Computed values

When an O atom (of a hydroxyl; neighbours Ga at 1.93 Å (which has 4 O), Zn at 2.18 Å (4 O); H at 0.975 Å; 0.98 Å from the defect) at interstitial H (charge +1; as a hydroxyl; nearest metals Ga at 2.4 Å, Zn at 2.5 Å, Zn at 2.7 Å, Zn at 2.7 Å and Zn at 3.2 Å) in amorphous InGaZnO4 of low density (4.75 g/cm³) is calculated with LAK on r²SCAN geometries (remark: such values missed their lab check; a learned potential made the glass; the sign means little, as η is near 1), the ¹⁷O quadrupolar coupling constant C_Q is -6.71 MHz and the EFG asymmetry parameter η is 0.80.